First-principles data

When orthorhombic BaZnF4(110) deposited on cubic SiGe(110) is calculated with r2SCAN+rVV10, the work of separation is 1.38 J/m², the shortest distance across is 1.68 Å and the interface dipole is -1.18 eV. When a Pd(111)/LiTaO3(10−10) stack is calculated with r2SCAN+rVV10 with HSE06 band edges, the electron barrier is 2.10 eV. We ran r2SCAN with HSE06 band edges on the Pb/N-terminated diamond(110) contact (remark: this method failed its lab check) and found that its electron barrier is 2.07 eV and its hole barrier is 3.22 eV. When P4/mmm NbIr(110) on P21/m HfSe3(001) is calculated with r2SCAN+rVV10, the shortest distance across is 2.42 Å and the interface dipole is -0.28 eV. When an orthorhombic WTe2(001)/orthorhombic Ca2Si(100) Schottky contact is calculated with r2SCAN+rVV10 with HSE06 band edges (remark: this method failed a lab check: a barrier's change between two metals on one substrate), the electron barrier is 0.82 eV and the hole barrier is -0.14 eV. When CdxMg1−xTe (x = 0.875)/CdTe, coherently strained to (001)-oriented CdTe is calculated with HSE06 + SOC, the electron barrier from the first layer into the second is -0.107 eV, the hole barrier from the first layer into the second is -0.077 eV, the calculated first layer's gap is 1.450 eV and the calculated second layer's gap is 1.266 eV. We ran r2SCAN+rVV10 on hexagonal BN(0001) deposited on tetragonal BaS3(100) and found that its work of separation is 0.23 J/m², its shortest distance across is 3.24 Å and its interface dipole is -0.20 eV. We ran r2SCAN+rVV10 with HSE06 band edges on the tetragonal HfSiO4(101)/cubic K2O(110) heterointerface and found that its valence offset (film less substrate) is -1.57 eV and its conduction offset (film less substrate) is 2.51 eV. When CaZrO3/PbTiO3, coherently strained to (001)-oriented CaZrO3 is calculated with a dielectric-dependent hybrid + SOC (remark: this method failed a lab check: barrier for electrons), the electron barrier from the first layer into the second is -2.281 eV. We ran r²SCAN on the Rh/ZnO(0001) contact and found that its interface energy is 2.00 J/m². When a W3Pb electrode on amorphous Al2O3 is calculated with r²SCAN (remark: a learned potential made the glass; this method failed a lab check: effective work function on HfO₂), the effective work function is 4.300 eV. We ran r2SCAN+rVV10 on orthorhombic NbB(010) deposited on rhombohedral KDyS2(10-14) (remark: this method failed a lab check: work of separation) and found that its work of separation is 1.41 J/m². We ran r²SCAN on the VNi2/GaN(0001) contact and found that its interface energy is 1.77 J/m². When tetragonal TiAl(110) deposited on tetragonal MnIr(112) is calculated with r2SCAN+rVV10, the work of separation is 4.23 J/m², the shortest distance across is 2.36 Å and the contact potential is -0.11 eV. We ran r²SCAN on the Ni3Ge/Ge(100) contact and found that its interface energy is 0.98 J/m². We ran r²SCAN on amorphous Mg0.9P0.1O1.15/Si (remark: a learned potential made the glass; this method failed its lab check) and found that its insulator density is 2.793 g/cm³ and its insulator's optical permittivity is 2.703. When amorphous Mg2Nd2O5/GaAs is calculated with dielectric-dependent PBE0 (remark: a learned potential made the glass; this method failed its lab check; 4f levels left out), the calculated insulator gap is 5.235 eV. We ran r2SCAN+rVV10 on rhombohedral PtCoO2(0001) deposited on tetragonal InGaSb2(100) [zincblende (110)] (remark: this method failed a lab check: work of separation) and found that its work of separation is 3.61 J/m². We ran r2SCAN with HSE06 band edges on the CoSi/Si(100) contact, with Ag segregated at the interface (remark: this method failed its lab check) and found that its electron barrier is 0.57 eV and its hole barrier is 0.55 eV. When amorphous SixGe1−xO2 (x = 0.7)/GaN is calculated with r2SCAN with hybrid band edges (remark: a learned potential made the glass; this method failed a lab check: barrier for electrons), the electron barrier is 2.224 eV. When a Zn(0001)/BP(110) stack is calculated with r2SCAN+rVV10 (remark: this method failed its lab check), the work of separation is 0.95 J/m², the work of adhesion (at most twice the metal's surface energy) is 0.95 J/m² and the contact angle is 50 degrees. When tetragonal HfO2(101) deposited on cubic Pd(111) is calculated with r2SCAN+rVV10 (remark: this method missed its lab check), the electronic permittivity of the film along the normal is 4.77. When cubic LaH2(111) deposited on hexagonal TlInS2(0001) is calculated with r2SCAN+rVV10, the shortest distance across is 2.84 Å and the interface dipole is -0.40 eV. When Pnma LaRhO3(100) on F-43m SiGe(110) is calculated with r2SCAN+rVV10, the work of separation is 2.80 J/m², the shortest distance across is 1.67 Å and the interface dipole is -0.89 eV. We ran r2SCAN+rVV10 on I-42d CdGeAs2(101) on I-42d AgInSe2(101), fit 2 (remark: this method missed its lab check) and found that its valence offset (film less substrate) is 0.69 eV and its conduction offset (film less substrate) is 0.46 eV. When the LaPd5/InAlP2(110) contact is calculated with r2SCAN with HSE06 band edges (remark: this method failed its lab check), the electron barrier is 1.15 eV and the hole barrier is 1.08 eV. When a RhRu electrode on amorphous Al2O3 is calculated with r2SCAN with HSE06 band edges (remark: a learned potential made the glass; doubtful), the hole barrier is 3.82 eV. When InAs1−xPx (x = 0.3125)/InxAl1−xP (x = 0.75), coherently strained to (001)-oriented InP is calculated with HSE06 + SOC, the electron barrier from the first layer into the second is 0.655 eV, the hole barrier from the first layer into the second is 0.473 eV, the calculated first layer's gap is 0.631 eV and the calculated second layer's gap is 1.759 eV. We ran r2SCAN+rVV10 on tetragonal Sn(100) deposited on rhombohedral Bi2GeTe4(0001) (remark: this method failed a lab check: work of separation) and found that its work of separation is 0.40 J/m². When the tetragonal CdZnTe2(100) [zincblende (110)]/orthorhombic BaPdS2(110) heterointerface is calculated with r2SCAN+rVV10 with HSE06 band edges, the valence offset (film less substrate) is 0.50 eV and the conduction offset (film less substrate) is 0.83 eV. When orthorhombic AuSn4(001) deposited on rhombohedral CdCl2(0001) is calculated with r2SCAN+rVV10, the shortest distance across is 3.64 Å and the interface dipole is 0.08 eV. When hexagonal Tl(10-10) deposited on orthorhombic Rh2O3(010) is calculated with r2SCAN+rVV10 (remark: this method failed a lab check: work of separation), the work of separation is 1.92 J/m².